Calculated properties

| Crystal | Symmetry | Case | Functional | Wavenumber of the lowest-lying optical phonon at the Brillouin zone centre (negative if imaginary) [cm^-1] |
|---|---|---|---|---|
| RuAlLa₂Se₆ | No. 123 | - | MACE-MPA-0 (machine-learned potential) | -122.9 |
| ordered Cd₀.₅Zn₀.₅Te | No. 156 | - | PBEsol | 30.76 |
| purple plague (AuAl2) | Fm-3m | +1.6% uniaxial strain along [001] | PBE | 216.3 |
| GaCuSiO₄ | No. 9 | +3% (001) biaxial strain | r2SCAN | 81.87 |
| MgY2Te4 | P-6m2 | - | MACE-MPA-0 (machine-learned potential) | 34.98 |
| ordered Sc₀.₇₅Al₀.₂₅N | No. 65 | -1.6% (001) biaxial strain | PBEsol | 199.9 |
| FeSeS | No. 31 | ε_biax = +2.4% in the (100) plane, all other strains zero | PET-OMAD-S (machine-learned potential) | 154.2 |
| HfN | P63/mmc | +1.6% uniaxial strain along [0001] | PET-MAD-S 1.6 (machine-learned potential) | 127.6 |